compound; space group; functional; result
Rh6NiMo5; #71; DFT (r2SCAN); "minimum Mo–Rh interatomic distance 2.67 Å; minimum Ni–Rh interatomic distance 2.68 Å; first-neighbor distance r(Mo–Mo) 2.70 Å"
YSb2; #64; r2SCAN+rVV10; "first-neighbor distance r(Sb–Sb) 2.83 Å; minimum Y–Sb interatomic distance 3.08 Å"
AlCo2Hf2; #71; DFT (r2SCAN); "first-neighbor distance r(Co–Co) 2.39 Å; minimum Co–Al interatomic distance 2.44 Å; minimum Hf–Co interatomic distance 2.62 Å"
Ir3Ge7-type molybdenum antimonide; -; DFT (r2SCAN); minimum Mo–Sb interatomic distance 2.80 Å
PS; #14; r2SCAN+rVV10; minimum P–S interatomic distance 2.11 Å
Rb6PuO6; R-3; r2SCAN+U; "minimum Pu–O interatomic distance 2.11 Å; minimum Rb–O interatomic distance 2.73 Å"
AgAcFr2Cl6; #225; r2SCAN+rVV10; "minimum Ag–Cl interatomic distance 2.70 Å; minimum Ac–Cl interatomic distance 2.84 Å; minimum Fr–Cl interatomic distance 3.92 Å"
KAg(SO4)2; P-1; DFT (r2SCAN); "minimum S–O interatomic distance 1.45 Å; minimum Ag–O interatomic distance 2.02 Å; minimum K–O interatomic distance 2.79 Å"
Pt3Au5; P2/m; DFT (r2SCAN); "first-neighbor distance r(Au–Au) 2.80 Å; minimum Pt–Au interatomic distance 2.80 Å"
K3CaCe2O6; C2/m; r2SCAN+U; "minimum Ce–O interatomic distance 2.34 Å; minimum Ca–O interatomic distance 2.42 Å; minimum K–O interatomic distance 2.77 Å"
In6Sc5Y; #71; DFT (r2SCAN); "minimum Sc–In interatomic distance 3.10 Å; minimum Y–In interatomic distance 3.20 Å"
MoZr6Te2; #189; DFT (r2SCAN); "minimum Zr–Mo interatomic distance 2.70 Å; minimum Zr–Te interatomic distance 3.01 Å"